DFT results

monoclinic WMo4S10 [Cm, no. 8], biaxially strained by +3% in the (100) plane, cell otherwise fixed
functional: PBE+D3(BJ)
hole mass (harmonic mean over directions): 0.635 m_e
energy relative to the unstrained cell: 20.75 meV/atom
mean in-plane stress, positive in tension: 6.285 GPa

1T-HfSe2
functional: PBE+D3(BJ)
remark: without LO-TO splitting
top optical phonon: 220 cm-1

triclinic NaLiCu2O4 [P-1, no. 2], +0.5% equibiaxial strain in (010)
functional: MACE-MPA-0 (machine-learned potential)
energy relative to the unstrained cell: 0.205 meV/atom
mean in-plane stress, positive in tension: 0.583 GPa

orthorhombic HfZrTaNb2N5 [Imm2, no. 44], shear strain of +1.2% between the [001] and [100] directions
functional: DFT-PBE
calculated band gap: 0.0 eV

monoclinic Ni2GeSi [P21/m, no. 11]
functional: DFT-PBE
remark: doubtful: it includes the strain energy of another functional's geometry
energy of formation: -0.4 eV/atom

orthorhombic Si2GeSn [Pmm2, no. 25], +2% equibiaxial strain in (001)
functional: DFT (LDA)
remark: without LO-TO splitting
top optical phonon: 435 cm-1

tetragonal Rb2Zr2O5 [P4/mmm, no. 123]
functional: optB88-vdW
volume: 17 Å³/atom

rhombohedral HfTi4N5 [R-3m, no. 166]
functional: DFT (r2SCAN)
density of states within about 0.2 eV of the Fermi level: 0.405 states/eV per atom

orthorhombic TiSi [Cmmm, no. 65]
functional: revPBE
density of states within about 0.2 eV of the Fermi level: 0.583 states/eV per atom
mean Fermi velocity: 4.387 10⁵ m/s

ScIn2Al2N5 [C2/m]
functional: DFT-PBEsol
calculated smallest direct gap: 2.032 eV

rhombohedral Sc2O3 [R-3, no. 148], at 4 GPa
functional: LAK
remark: doubtful: it includes the strain energy of another functional's geometry
enthalpy relative to the R-3c structure: 84.65 meV/atom

trigonal MgZn3O4 [P3m1, no. 156], +1% [0001] uniaxial strain
functional: PET-MAD-S 1.6 (machine-learned potential)
energy relative to the unstrained cell: 0.526 meV/atom
uniaxial stress, positive in tension: 1.423 GPa